DFT results

| Compound | Symmetry | Functional | N(E) within ~0.2 eV of E_F [states/eV per atom] |
|---|---|---|---|
| SnGe6C | P3m1, no. 156 | GGA-PBEsol | 0.062 |